DFT results

CsCl-type YRh; r²SCAN, harmonic; lowest zone-centre optical mode frequency calculated with r2SCAN (negative if imaginary) 144 cm^-1; r2SCAN maximum zone-center phonon frequency without the nonanalytic correction 144 cm^-1; minimum r2SCAN phonon frequency at cell-doubling zone-boundary points (negative if imaginary) 87 cm^-1; r2SCAN imaginary soft-mode frequency (most negative value, 0 if none) 0 cm^-1; ω_max (r2SCAN) 214 cm^-1; mean vibrational frequency from the r²SCAN functional 128 cm^-1
orthorhombic Gd2AgSi3 (Fddd); r²SCAN+rVV10; theoretical E_gap 0.00 eV
orthorhombic V4CrRu (Cmmm); r²SCAN; shear elastic modulus 109 GPa; E-modulus 284 GPa
Ag2HgSiTe3Se (Cm), (010) surface; r²SCAN (remark: on (010), C next to Ag, H to Te); r2SCAN dissociative adsorption energy of CH4 (adjacent fragments) 1.53 eV
CaHoCd4 (Immm); r²SCAN; D_calc 7.34 g cm⁻³; formation energy ΔE_cp relative to the most competing phases 16 meV per atom; density of states at the Fermi level 0.47 per eV per atom
Zr4O5N2 (I4cm); r²SCAN; energy of the self-trapped electron level below the conduction band edge 0.84 eV; self-trapping energy of the electron polaron 0.06 eV; self-trapping energy E_ST of an electron polaron on a metal or metalloid atom 0.06 eV
Ba2Sn3Sb6 (Pnma); r²SCAN+rVV10; average volume per atom 33.6 Å³/atom
tetragonal KAgO (I4/mmm); r²SCAN; D_calc 4.11 g cm⁻³; formation energy ΔE_cp relative to the most competing phases -58 meV per atom; cohesive energy per atom 3.07 eV atom⁻¹; vs measured: KAgO (tetragonal, I-4): density = 4.01 g/cm³ (directly measured density)